Computed values

an isolated pair of neutral Mg and Cs atoms, lowest electronic state found, the interaction energy over the bare nuclei's repulsion / scalar-relativistic r2SCAN (remark: not checked against measurements) / φ(r = 0.2 Å) 0.240 / φ(r = 0.25 Å) 0.185 / φ(r = 0.3 Å) 0.148 / φ(r = 0.35 Å) 0.120 / φ(r = 0.4 Å) 0.0967 / φ(r = 0.45 Å) 0.0789
dissociative electron capture by gaseous HCO to give CO + H⁻ / r2SCAN-D4//ωB97X-D3(BJ) (remark: not checked against measurements) / thermodynamic threshold energy at 0 K 0.26 eV
a-HfO2 functionalized with OH at 6.7 groups/nm², intact adsorbed SiMe2(NMe2)2, θ = 0.84 nm⁻² / r2SCAN on r2SCAN+rVV10 geometries (remark: one small patch, and a learned potential made the glass) / adsorbate-induced vacuum level shift relative to the adsorbate-free surface -0.33 eV
the reaction (CH3)3CNH2* → (CH3)3CNH* + H* on Si-terminated TaSi2(10-12) / rev-vdW-DF2 (remark: not checked against measurements) / ΔE_r (each adsorbed species calculated separately) -0.69 eV
Σ9 (111)/(-1-15)[1-10] asymmetric tilt grain boundary in rock-salt TiC / DFT-PBEsol (remark: not checked against measurements) / work of separation, W_sep 4.16 J/m²
gaseous OsH2, name: osmium dihydride / ωB97X-D3(BJ) / harm. freq. (mode 1/3, ascending) 687 cm^-1 / harm. freq. (mode 2/3, ascending) 2234 cm^-1 / harm. freq. (mode 3/3, ascending) 2260 cm^-1
reaction 6 RuSi(s) + Ru3(CO)12(g) → 6 SiO2(s) + 9 Ru(s) + 12 C(s) / RPBE//rev-vdW-DF2 (remark: this method missed its lab check, putting depositions too far uphill) / ΔE_elec of reaction -20.37 eV / reaction Gibbs energy at 200 °C with all gaseous species at partial pressures of 1 bar -16.85 eV / reaction Gibbs energy at 300 °C with all gaseous species at partial pressures of 1 bar -16.18 eV / reaction Gibbs energy at 400 °C with all gaseous species at partial pressures of 1 bar -15.48 eV
gaseous SiF2(OiPr), name: difluoro(isopropoxo)silicon / ωB97X-D3(BJ) / Hirshfeld charge q(Si) 0.48 e / minimum Hirshfeld atomic charge q(F) -0.20 e / highest net charge on an individual fluorine atom from Hirshfeld population analysis -0.19 e / Hirshfeld charge q(OiPr) -0.08 e / Hirshfeld spin population on the Si atom 0.75 / Hirshfeld spin on each F 0.07